Calculated properties

With r2SCAN, we obtain for Ba2PdIn2 in C2/m an elastic constant C11 of 38.4 GPa, an elastic constant C12 of 25.1 GPa, an elastic constant C13 of 20.5 GPa, an elastic constant C22 of 39.3 GPa, an elastic constant C23 of 27.7 GPa and an elastic constant C33 of 61.3 GPa.
With r2SCAN, we obtain for SnGe4O9 in C2 (remark: elastically unstable) an elastic constant C44 of 54.2 GPa, an elastic constant C55 of 64.5 GPa, an elastic constant C66 of 1.1 GPa, an elastic constant C15 of -7.2 GPa, an elastic constant C25 of -15.6 GPa and an elastic constant C35 of -3.5 GPa.
Calculations on HfMoAg in P4/nmm with r2SCAN yield an elastic constant C11 of 267 GPa, an elastic constant C12 of 118 GPa, an elastic constant C13 of 123 GPa, an elastic constant C33 of 211 GPa, an elastic constant C44 of 75.0 GPa and an elastic constant C66 of 77.4 GPa.
Calculations on Y3ScC2 in C2/m with r2SCAN+rVV10 yield an elastic constant C44 of 32.1 GPa, an elastic constant C55 of 56.5 GPa, an elastic constant C66 of 41.7 GPa, an elastic constant C15 of -0.9 GPa, an elastic constant C25 of -14.7 GPa and an elastic constant C35 of -24.6 GPa.
With r2SCAN, we obtain for V6IrPt in Pm-3 an elastic constant C11 of 457 GPa, an elastic constant C12 of 141 GPa and an elastic constant C44 of 101 GPa.
Calculations on DyFeC2 in Amm2 with r2SCAN yield an elastic constant C11 of 207 GPa, an elastic constant C12 of 48.7 GPa, an elastic constant C13 of 79.6 GPa, an elastic constant C22 of 399 GPa, an elastic constant C23 of 137 GPa and an elastic constant C33 of 327 GPa.
Calculations on orthorhombic Cu2MnGeSe4 with r2SCAN yield an elastic constant C11 of 99.5 GPa, an elastic constant C12 of 49.0 GPa, an elastic constant C13 of 40.9 GPa, an elastic constant C22 of 94.9 GPa, an elastic constant C23 of 41.2 GPa and an elastic constant C33 of 118 GPa.
With r2SCAN, we obtain for LaCrAl11 in C2/m an elastic constant C44 of 55.8 GPa, an elastic constant C55 of 47.8 GPa, an elastic constant C66 of 54.8 GPa, an elastic constant C15 of -0.2 GPa, an elastic constant C25 of -8.3 GPa and an elastic constant C35 of 5.1 GPa.
Calculations on La3SnSi in Cmmm with r2SCAN yield an elastic constant C44 of 37.4 GPa, an elastic constant C55 of 35.5 GPa and an elastic constant C66 of 26.6 GPa.
Calculations on HfVO4 in P2/c with r2SCAN+U yield an elastic constant C46 of -0.1 GPa.
With r2SCAN+U, we obtain for MnTiO4 in P2_1/c an elastic constant C46 of -42.4 GPa.
With r2SCAN+rVV10, we obtain for Ba3B2Se6 in C2/m an elastic constant C44 of 14.2 GPa, an elastic constant C55 of 11.2 GPa, an elastic constant C66 of 4.7 GPa, an elastic constant C15 of -0.8 GPa, an elastic constant C25 of 2.8 GPa and an elastic constant C35 of -2.5 GPa.